Calculated properties

Y3Cu2Ag4 in C2/m by r2SCAN → L* 85, a* -2, b* value 22, chroma C* 22
Mn3CoAl4 in P4/mmm by r2SCAN → cobalt site moment -0.60 Bohr magnetons
Pb3PuO6 in R-3 by r2SCAN+U → Pb 6s electron count per atom (filled states) 1.8, normalized first moment of the occupied Pb 6s projected density of states about the VBM -5.80 eV, Pb 6p electron count per atom (filled states) 1.0, normalized first moment of the occupied Pb 6p projected density of states about the VBM -3.09 eV, Pu 6d electron count per atom (filled states) 1.6, normalized first moment of the occupied Pu 6d projected density of states about the VBM -3.97 eV
AlRhTi2 in #139 by r2SCAN → distance between the nearest rhodium and aluminum atoms 2.59 Å, distance between the nearest titanium and rhodium atoms 2.66 Å, Ti–Ti nearest-neighbor distance 2.78 Å
Au5Cu3 in #123 by r2SCAN → spectral reflectance R(λ) at 450 nm 49 %, spectral reflectance R(λ) at 550 nm 60 %, spectral reflectance R(λ) at 633 nm 70 %, spectral reflectance R(λ) at 650 nm 73 %
InPt4Sr2Sb3 in #115 by r2SCAN → average volume per atom 23.1 Å³/atom
α-BaSnP2O8 by r2SCAN shifted to the HSE06 gap → photon energy at which the direct absorption coefficient reaches 1 μm⁻¹ 6.73 eV, calculated energy difference ΔE (absorption onset minus band gap) 0.78 eV, photon energy at which the direct absorption coefficient reaches 10 μm⁻¹ 7.15 eV, direct-transition absorption coefficient α(589 nm) 0.00 per μm, theoretical maximum power conversion efficiency of a 0.5 μm thick solar cell from direct absorption 0.0 %
CrNb4Si3 in #140 by r2SCAN → average volume per atom 15.3 Å³/atom